When LaFeGa6 (P4/mmm) (double counting: fixed, bands: r2scan, kelvin: 600) is calculated with r2SCAN+DMFT at 600 K with a fixed double counting, paramagnetic, the gap in the paramagnetic DMFT spectral function is 0.0 eV and the maximum persistent local moment μ_loc (one Cartesian component, paramagnetic DMFT) is 1.59 μ_B.